Calculated properties

| crystal | symmetry | system | theory | remark | result |
|---|---|---|---|---|---|
| the transition state of the gas-phase ligand exchange W(CH3)6 + SiH3N(CH3)2 → W(N(CH3)2)(CH3)5 + SiH3CH3 | - | singlet path | ωB97X-D3(BJ) | - | Si···C separation in the nascent bond 2.13 Å; Mayer bond order (MBO) of the Si–C bond being formed 0.68 |
| low quartz (SiO2) | - | P replacing Si complexed with P replacing Si, spin magnetic moments of 1 and 0 μB in charge states -1 and -2, respectively, metastable in charge state -2 | DD-r²SCAN | one charge is never the lowest (negative U); it has rearranged away from the named sites; such values missed their lab check | energy released on relaxing charge state -1 from the equilibrium geometry of charge state -2 to its own 2.46 eV; energy released on relaxing charge state -2 from the equilibrium geometry of charge state -1 to its own 2.89 eV |
| amorphous 1:3:2 indium-gallium-zinc oxide | - | O atom (bonded to 1 In and 2 Ga at 1.83 to 2.22 Å), pristine, quenched model 8 | HSE06 on r²SCAN geometries | such values missed their lab check; a learned potential made the glass | ¹⁷O C_Q 4.74 MHz |
| oxygen vacancy (V_O) in amorphous indium hafnium zinc oxide with In:Hf:Zn = 3:1:2 | - | averaged over sites | r2SCAN | a learned potential made the glass; not checked against measurements | lowest one-hop vacancy diffusion barrier, q = +2 0.53 eV |
| SiH3N(C(CH3)(NCH(CH3)2))(CH(CH3)2) adsorbed on Ni/Si-terminated NiSi(010) (axes b < a < c) | - | - | optB88-vdW//rev-vdW-DF2 | the same calculation in rev-vdW-DF2 missed its lab check on binding energies; a lower, chelated state may have been missed | free energy of adsorption with harmonic vibrational contributions at 200 °C and 10 Pa -0.60 eV; free energy of adsorption with harmonic vibrational contributions at 300 °C and 10 Pa -0.25 eV; free energy of adsorption with harmonic vibrational contributions at 400 °C and 10 Pa 0.09 eV |
| a 2-atom Re cluster on bare GaN(10-10) | - | lowest form found, unreacted with the surface | r²SCAN+rVV10 | this method missed its lab check; rests on an intact structure that is metastable against reacting with the surface | energy gain per atom on clustering of isolated adatoms (positive if clustering is favorable) 1.23 eV; energy to remove one atom from the cluster as an isolated adatom 2.47 eV; E_f/atom, referenced to the bulk metal 3.47 eV; binding energy per atom relative to free atoms (positive = bound) 4.49 eV |
| amorphous Ga-Zn-O with Ga:Zn = 2:1 | - | Zn atom (with a share of the trapped electrons; neighbours O at 1.99, 2.10 and 2.35 Å; nearest metal Ga at 2.37 Å; 3.24 Å from the defect) at an O vacancy holding one H (charge -1; as H on metal; the missing O was bonded to 2 Ga and 2 Zn; nearest metals Ga at 1.6 Å, Ga at 2.1 Å, Zn at 2.4 Å, Zn at 3.3 Å and Zn at 3.4 Å) | r²SCAN ΔSCF | not checked against measurements; a learned potential made the glass; metals trap two of the electrons; includes a lasting rearrangement of the glass; without the cell's charged background, about 0.2 eV higher per unit of positive charge | Zn 2p core-level binding energy shift relative to the Zn average in the defect-free film 0.07 eV |
| gas-phase formation of Nb(SiCl3)I4 and HI from NbI5 and SiHCl3 by silylation | - | - | ωB97X-D3(BJ) | - | ΔS‡(298 K, 1 bar) relative to separated reactants on the singlet surface -193.4 J/(mol K); ΔZPE‡ (singlet, relative to separated reactants) -4.3 kJ mol⁻¹ |
| amorphous 3:2:1 indium-gallium-zinc oxide | - | Ga atom (bonded to 4 O; 3.53 Å from the defect) at an O vacancy (charge +2; the missing O was bonded to 1 In, 2 Ga and 1 Zn; nearest metals In at 2.3 Å, Ga at 2.3 Å, Ga at 2.4 Å, Zn at 2.9 Å and Ga at 3.0 Å) | r2SCAN | not checked against measurements; a learned potential made the glass; without the cell's charged background, about 0.2 eV higher per unit of positive charge; with the core hole its sign may differ | ΔE_B(Ga 1s, initial state) with respect to the pristine-film Ga average 0.04 eV; ΔE_B(Ga 1s, initial state) with respect to the same site in the defect-free cell 0.12 eV |
| polar orthorhombic (Pca21) ZrO2 with Zn on 3.12% of the cation sites and compensating vacancies on 1.56% of the O sites | - | (001) film at 0% biaxial strain, one quasi-random Zr31ZnO63 cell, uniform polarization reversal through the tetragonal structure | PBEsol | not checked against measurements | ferroelectric switching barrier 30.0 meV per formula unit; ΔE(reversed − initial), same dopant site occupancy 7.0 meV per formula unit; half the switched polarization along c 49.8 μC cm⁻² |
| rutile TiO2 | P4_2/mnm, #136 | Tc replacing Ti, charge -2, spin 3/2, about Cs symmetry, nucleus: Ti with 6 O at 1.87 to 2.02 Å, 3.56 Å from the atom with the most spin | DD-PBE0 on HSE06 geometries | not checked against measurements; this charge is never the stable one | C_Q(⁴⁷Ti) 25.0 MHz |
| S interface diffusion at the Rh(111) ∥ TaN(0001) CSL interface (WC-type TaN, N termination) | - | periodic interface cell with 16:13 surface cells, 13.9° between the lattices, TaN strain 1.5% × 1.5% | PBEsol | the same calculation in r2SCAN missed its lab check; an idealized interface | relative energy of substitutional S, referenced to the most stable S state there 0.00 eV; energy difference between the substitutional S–vacancy pair on Rh sites and the most stable state of S there 0.26 eV |
| the reaction Sc(acac)3(g) + SiH3N(CH3)2(g) → ScSi(s) + 9/4 CH3C(O)CHCCH2(g) + CH3NCH2(g) + 15/4 CO(g) + 23/4 H2(g) | - | acac: acetylacetonate | ωB97M(2) with measured sublimation enthalpies and rev-vdW-DF2's formation energy of the solid | the same calculation in ωB97M-V missed its lab check | Δ_rH(298 K) 14.26 eV |
| the reaction N2* → 2 N* on Rh(211) precovered with 9.4 NH per nm² | - | 1.07 nm² cell | harmonic transition-state theory on RPBE//rev-vdW-DF2 | the barrier may be too high, as the path starts above the reactants' lowest state; the layer rearranges into a higher form than its reference, and a lower one may exist; the reactant is unbound in this method, so this means little | log10 of the forward rate constant in s⁻¹ at 200 °C -23.9; log10 of the forward rate constant in s⁻¹ at 300 °C -17.8; log10 of the forward rate constant in s⁻¹ at 400 °C -13.5 |
| monoclinic ZrO2 | P21/c | Mg on Zr's site next to Y on Zr's site, charge 0, spin 1/2, about C1 symmetry, nucleus: Zr with 7 O at 2.06 to 2.32 Å, 2.32 Å from the atom with the most spin | HSE06 | the isotropic part is numerically unsure by about 3 MHz; the isotropic part lacks core polarization | isotropic hyperfine parameter a for zirconium-91 3.83 MHz |
| amorphous 2:1:1 indium-gallium-zinc oxide | - | O atom (bonded to 1 In and 2 Ga; 3.49 Å from the defect) at an O vacancy holding one H (charge -1; as H on metal; the missing O was bonded to 1 In, 1 Ga and 1 Zn; nearest metals Ga at 1.5 Å, In at 1.9 Å, Zn at 2.4 Å, Ga at 3.4 Å and Ga at 3.6 Å) | r2SCAN | not checked against measurements; a learned potential made the glass; it may ionize in a larger cell; metals trap two of the electrons, and in HSE06 such forms are almost never as stable as charge +1; without the cell's charged background, about 0.2 eV higher per unit of positive charge; with the core hole its sign may differ | ΔE_B(O 1s, initial state) with respect to the pristine-film O average 0.44 eV; ΔE_B(O 1s, initial state) with respect to the same site in the defect-free cell 0.03 eV |
| Si0.5Ge0.5(100)(2×1) surface with one hydrogen atom bonded to each end of every dimer | - | C atom (in C2H5Zn; bonded to 3 H and C) of the adsorbed product of the step Si-H* + ZnEt2 → Si-ZnEt* + C2H6, coverage = 0.82/nm2 | r²SCAN ΔSCF on r²SCAN+rVV10 geometries | not checked against measurements; one random arrangement of the alloy; the product may have lower forms | ΔE_B(C 1s) versus C bonded to 3 H and C in ZnEt2 vapour -1.12 eV; initial-state part of the C 1s shift (relative to C bonded to 3 H and C in gaseous ZnEt2) 0.27 eV; C 1s CLS, final-state part, vs. C bonded to 3 H and C in ZnEt2(g) -1.39 eV |
| adsorbate-free β-Si3N4(0001) | - | N atom (in C8H19N2Si; bonded to C and Si, and to Si of the surface; N-C 1.53 Å, N-Si 1.84 Å, N-surface Si 1.77 Å) of reacted SiH2(NHtBu)2 (split into C8H19N2Si (on N and Si), H (on Si) and 2 × H (on N)), coverage = 0.67/nm2 | r²SCAN ΔSCF on r²SCAN+rVV10 geometries | its lab check passed, but had no case like this; the surface is metastable, as it has a lower form; other products may be lower | N 1s core-level binding energy (CLBE, from the surface's pre-adsorption vacuum level, aligned to one measured peak) 403.30 eV; N 1s CLS relative to the substrate component 0.66 eV; initial-state term of ΔE_B(N 1s) relative to the substrate line 0.77 eV; final-state (screening) contribution to the N 1s binding energy shift from the substrate line -0.11 eV |
| amorphous In-Ga-O with In:Ga = 3:1 | - | O atom (bonded to 4 In at 2.14 to 2.37 Å), pristine, quenched model 6 | r2SCAN | such values missed their lab check; a learned potential made the glass | ¹⁷O C_Q 2.18 MHz; EFG tensor asymmetry 0.60 |
| the product complex of the gas-phase protolysis Rh(CH2CHCHCH2)Cp + CH3SH → Rh(CH2CHCHCH2)(CH3S) + CpH | - | singlet | ωB97M-V//ωB97X-D3(BJ) | not checked against measurements | relative enthalpy ΔH at 298 K (isolated reactants taken as zero) 32.8 kJ mol⁻¹ |
| Co monomer on Mo(110) with a quarter of the first-layer atoms replaced by Cr | - | - | r²SCAN+rVV10 | not checked against measurements; functionals disagree on its spin; the added element's arrangement is assumed | hopping barrier along the easiest diffusion direction 0.399 eV; adatom–surface atom exchange barrier, E_ex 1.810 eV |
| the gas-phase dissociative electron attachment e⁻ + YCl3(NMe3) → YCl2(NMe3) + Cl⁻ | - | - | PBE0-D3(BJ)//ωB97X-D3(BJ) | not checked against measurements | 0 K thermochemical limit for the reaction 2.15 eV |
| amorphous In-Ga-O with In:Ga = 1:2 | - | O atom (bonded to 3 Ga; 2.92 Å from the defect) at an O vacancy (charge 0; the missing O was bonded to 3 Ga; nearest metals Ga at 1.6 Å, Ga at 1.7 Å, Ga at 2.3 Å, Ga at 2.9 Å and Ga at 3.1 Å) | HSE06 on r²SCAN geometries | such values missed their lab check; a learned potential made the glass | ¹⁷O C_Q 4.99 MHz |
| MgZn7Se8 | F-43m | As on Zn's site, an ordered alloy, on the 4b site with 4 Se neighbours at a mean 2.47 Å | r²SCAN with HSE06 band edges | - | minimum stable charge q_min -1 e |